Simulation summary

Calculations on the (110) surface of L12 GaPt3 (space group Pm-3m) with DFT-r2SCAN yield a surface energy γ of 1.8 J m-2.
Calculations on YFe2O5 (space group P-1) with r²SCAN+U (remark: the magnetic order is undecided) yield a magnetization M of 0.0 μB/atom.
Calculations on the (001) surface of Hf3Te2 (space group P4/mnc) with r²SCAN+rVV10 yield a work function Φ of 4.1 eV.
With r²SCAN+rVV10, we obtain for the (103) surface of Bi2B3Br3 (space group I4/mcm) (remark: perhaps lowered by a distortion) a surface energy γ of 0.2 J m-2.
Calculations on Pt5Pd3Ni2 (space group P4/mmm) with DFT-r2SCAN yield a formation energy per atom of -0.1 eV atom⁻¹.
Calculations on AlMg2CuSe4 (space group I-42m) with r²SCANh yield a calculated E_gap of 2.7 eV.
With r²SCAN+rVV10, we obtain for Li2MgGa4Se8 (space group P-4) a bulk elastic modulus of 41 GPa.
Calculations on ZrHfMg2O6 (space group R3) with DFT-HSE06 yield a calculated E_gap of 6.5 eV.
Calculations on TiFeSr2O6 (space group I4/m) with DFT-HSE06 yield a calculated lowest direct bandgap of 1.53 eV.
Calculations on the (001) surface of FeTbSi (space group P4/nmm) with DFT-r2SCAN yield a surface energy γ of 0.8 J m-2.
Calculations on Sn2TiO6 (space group Pbcn) with r²SCAN+rVV10 yield a mean atomic volume of 11 Å^3/atom.
Calculations on Li8Na2O5 (space group P4/nmm) with DFT-r2SCAN yield a formation energy per atom of -1.9 eV atom⁻¹.
Calculations on V2GeAs (space group P21/m) with DFT-r2SCAN yield a volumetric mass density of 6.49 g/cm^3, an E_hull (compound itself excluded from the hull) of 103 meV per atom, an energy of cohesion of 4.42 eV atom⁻¹ and a DOS at EF of 0.32 per eV per atom.
Calculations on TaNbV16N18 (space group Amm2) with DFT-r2SCAN yield a magnetization M of 0.0 μB/atom.
With DFT-r2SCAN, we obtain for the (101) surface of TaIrSr2O6 (space group P21/c) a surface energy γ of 1.6 J m-2.
With r²SCANh, we obtain for ScCu7La6O14 (space group R-3) a formation energy per atom of -2.5 eV atom⁻¹.